With optB88-vdW//rev-vdW-DF2, we obtain for the reaction SiO* → O* + Si* on Ru/Si-terminated CsCl-type RuSi(110) (remark: not checked against measurements; a pose that displaces a surface atom is lower) a reaction energy for separately adsorbed reactants and products of 0.37 eV.
Calculations on the reaction Si-H* + BCl3 → Si-Cl* + BHCl2 on Si(110):H with one Si–H bond per top-layer atom (1.25 nm² cell) with ωB97M-V//r2SCAN+rVV10 (remark: not checked against measurements) yield an adsorbed-product state energy with respect to the isolated reactants of -0.51 eV, an overall reaction energy, separated reactants to separated products of -0.26 eV and a desorption energy of the gaseous by-product of 0.25 eV.
Calculations on the reaction O-H* + SiH(NMe2)3 → O-SiH(NMe2)2* + HNMe2 (SiH(NMe2)3 = tris(dimethylamino)silane) at a full inhibitor layer of (dimethylamino)trimethylsilane (bound by SiMe3(NMe2) + H* → SiC3H9* + C2H7N; 2.8 per nm²) on non-crystalline SiO2 with 4.1 surface OH groups per square nanometer (1.45 nm² cell) with optB88-vdW//r2SCAN+rVV10 (remark: not checked against measurements; one patch of a glass that a learned potential made; the by-product is still bonded; the slab has a lower form) yield a reaction energy from separated reactants to an intermediate with the byproduct still bound of 1.19 eV.
With rev-vdW-DF2, we obtain for *BN(CH3)2 → *N(CH3)2 + *B over Mo(111) (remark: not checked against measurements) a reaction energy for separately adsorbed reactants and products of 0.27 eV.
Calculations on the reaction HCHO* → HCO* + H* on Si-terminated NiSi2(111) with rev-vdW-DF2 (remark: not checked against measurements) yield a reaction energy for separately adsorbed reactants and products of 0.53 eV.
With optB88-vdW//rev-vdW-DF2, we obtain for *CH2CCCH2CHC → *CH2CCCHCHC + *H over Ir(211) (remark: not checked against measurements) a reaction energy for separately adsorbed reactants and products of -0.21 eV.
With RPBE//rev-vdW-DF2, we obtain for the surface step SiHOC(CH3)(CHC(CH3)(O))* → SiOC(CH3)(CHC(CH3)(O))* + H* on the Co(0001) surface (remark: not checked against measurements) a reaction energy for separately adsorbed reactants and products of -0.23 eV.
With rev-vdW-DF2//r2SCAN+rVV10, we obtain for the reaction PH2* → PH* + H* (decomposition of an adsorbed fragment; the group's H moves to a surface Si atom that is two bonds from its site, and its P atom bonds to a surface Si atom that is two bonds from its site) at the two atoms of one dimer (Si-PH2 and Si-H) on Si(001)-(2×1), otherwise clean, 1 subsurface P atom under the site (2.36 nm² cell) (remark: not checked against measurements; a bare dimer is flat rather than buckled in some state) a reaction energy, E(products) − E(reactants) of -0.13 eV and an energy of reaction to the product, lowest-energy site found of -0.77 eV.
Calculations on SiBrI3* → SiBrI2* + I* on the Si-terminated TaSi2(10-12) surface with r2SCAN+rVV10//rev-vdW-DF2 (remark: not checked against measurements; the surface itself rearranges) yield a reaction energy for separately adsorbed reactants and products of -1.71 eV.
With RPBE//rev-vdW-DF2, we obtain for N2H4* dissociation to NH2NH* and H* on the Ru(0001) surface at a Cp precoverage of 1.3 nm⁻² (1.59 nm² cell) (remark: not checked against measurements) a reaction energy for separately adsorbed reactants and products of -0.60 eV.
Calculations on the reaction O-H* + Mo(NtBu)2(NMe2)2 → O-Mo(NtBu)(NHtBu)(NMe2)2* (Mo(NtBu)2(NMe2)2 = bis(tert-butylimido)bis(dimethylamido)molybdenum) on non-crystalline Al2O3 with 7.2 surface OH groups per square nanometer (2.22 nm² cell) with r2SCAN+rVV10 (remark: not checked against measurements; one patch of a glass that a learned potential made; the product is barely a minimum; the slab has a lower form) yield an adsorbed-product state energy with respect to the isolated reactants of -1.77 eV.
Calculations on the reaction cyclo[CCHCHCHCH]* → cyclo[CCCHCHCH]* + H* on Al-terminated Al3Ti(110) with optB88-vdW//rev-vdW-DF2 (remark: not checked against measurements) yield a reaction energy for separately adsorbed reactants and products of -0.07 eV.